Computed values

AlN(0001), with NH2 on three in four of the top Al atoms and NH3 on the rest, band of the wag of NH2 bonded to Al (mixed with the torsion of NH3 bonded to Al; torsion of NH2 bonded to Al; the 4th highest in wavenumber of 4 such; 2 modes per cell), 1.0 nm² cell / r²SCAN+rVV10 (remark: the slab has an unscreened polarization field) / intensity-weighted centroid of the harmonic frequencies: 561 1/cm
a-SiO2 (4.1 OH/nm²), reaction O-H* + O-Al(OH)2* → (O)2Al(OH)* + H2O (condensation; following O-H* + AlMe3 → O-AlMe2* + CH4 and then O-AlMe2* + H2O → O-AlMe(OH)* + CH4 and then O-AlMe(OH)* + H2O → O-Al(OH)2* + CH4; the grafted Al is bonded to one O and one OH of the surface), periodic cell with a 1.45 nm² cross section / transition-state theory on HSE06-D3(BJ)//r²SCAN+rVV10 with a CCSD(T) cluster correction (remark: not checked against measurements; one patch of a glass that a learned potential made; the products lie above the transition state) / common logarithm of the barrier-crossing rate coefficient in s⁻¹ at 100 °C: 3.7 / common logarithm of the barrier-crossing rate coefficient in s⁻¹ at 200 °C: 5.5 / common logarithm of the barrier-crossing rate coefficient in s⁻¹ at 300 °C: 6.7 / common logarithm of the barrier-crossing rate coefficient in s⁻¹ at 400 °C: 7.6
RuTi (Pm-3m, No. 221), iridium replacing ruthenium, element-rich limits at μi = μi(pure element) or where a vacancy formation energy reaches zero, other compounds neglected / optB86b-vdW on r²SCAN geometries (remark: not checked against measurements) / solution energy of Ir under Ru-rich conditions, relative to bulk Ir: -0.41 eV / solution energy of Ir under Ti-rich conditions, relative to bulk Ir: -1.94 eV
LaCl3(10-10), reaction La* + 3 Cl* + PEt3(g) → La vacancy + LaCl3(PEt3)(g) at a top La atom (originally bonded to 8 Cl), 1.96 nm² cell / RPBE//r²SCAN+rVV10 (remark: not checked against measurements) / overall reaction energy per atom removed: 1.36 eV